DFT results

## BiFePaO$_{5}$ (space group C2/c)
r2SCAN+U results
average QTAIM charge of Bi: 1.93 e
average QTAIM charge of Fe: 1.39 e
average QTAIM charge of Pa: 2.98 e
average QTAIM charge of O: -1.26 e

## BaAg$_{2}$In$_{2}$ (space group I4/mmm)
r2SCAN results
average QTAIM charge of Ba: 1.30 e
average QTAIM charge of Ag: -0.54 e
average QTAIM charge of In: -0.11 e

## Ca$_{4}$SiP$_{4}$ (space group P-43n)
r2SCAN results
average QTAIM charge of Ca: 1.45 e
average QTAIM charge of Si: 1.90 e
average QTAIM charge of P: -1.93 e

## YPt$_{2}$In (space group Amm2)
r2SCAN results
average QTAIM charge of Y: 1.81 e
average QTAIM charge of Pt: -1.24 e
average QTAIM charge of In: 0.67 e